Computed values

According to r2SCAN, averaged at 300 K, alpha-sodium antimony disulfide has a mean hole effective mass mh* of 0.449 m0. According to r2SCAN+rVV10, SrSbSeF (P4/nmm) has a density of 5.35 g/cm^3, a formation energy with respect to competing phases of 23 meV atom⁻¹, an E_coh of 4.31 eV atom⁻¹ and a Fermi-level density of states of 0.04 per eV per atom. According to r2SCAN+rVV10, Ir2ZnS4 (Fd-3m) has a total magnetic moment per atom of 0.00 μ_B/atom. At the r²SCAN level, ZrGeAs (P4/nmm) shows a total magnetic moment per atom of 0.00 μ_B/atom. According to r²SCAN, CuLi6Si2 (P3m1) has a density of 2.19 g/cm^3, an E_coh of 2.79 eV atom⁻¹ and a Fermi-level density of states of 0.151 per eV per atom. At the anisotropic Eliashberg theory in PBEsol level, Bi3PbSc3Th (R3m) shows a superconducting transition temperature from anisotropic Eliashberg theory of 0.0 K. At the r²SCAN level, KLiMoO4 (Cc) shows an optical dielectric constant calculated with r2SCAN of 2.63. At the r²SCAN level, Ga2CdPt3 (R3m) shows a density of 13.77 g/cm^3, a formation energy with respect to competing phases of 192 meV atom⁻¹, an E_coh of 4.38 eV atom⁻¹ and a Fermi-level density of states of 0.28 per eV per atom. At the r²SCAN level, BaMg2Si2 (I4/mmm) shows a total magnetic moment per atom of 0.00 μ_B/atom. At the rev-vdW-DF2 level, antimony telluroiodide (SbTeI) (Pnma) shows a total magnetic moment per atom of 0.00 μ_B/atom. According to r2SCAN, from the Fermi surface, Ga3Re (P4_2/mnm) has a mean plasma frequency of 1.93 eV. At the r2SCAN+D4 level, MoONCl (P2_1/m) shows a smallest energy separation to the next band among states near the valence band maximum of 0.00 eV, a mh* along the lightest direction of 2.10 m0, a mh* along the heaviest direction of 39.73 m0 and an energy separation between the highest and second-highest valence bands at the VBM k-point of 0.08 eV. According to r²SCAN, Cu2TaRb5P4 (P2_1/c) has a formation energy of -0.50 eV atom⁻¹. According to r2SCAN, averaged at 300 K, BiLiO2 (Ibam) has a mean hole effective mass mh* of 1.12 m0. At the r2SCAN+rVV10 level, BaAg2As4 (I4/mmm) shows a formation energy of -0.27 eV atom⁻¹. According to r²SCAN, Pt3NaO4 (Pm-3n) has a density of 12.05 g/cm^3, a formation energy with respect to competing phases of -26 meV atom⁻¹, an E_coh of 4.60 eV atom⁻¹ and a Fermi-level density of states of 0.13 per eV per atom.